r2SCAN+U+rVV10 run on Co2Sb2O5 (space group No. 1) finished: calculated bandgap = 1.9 eV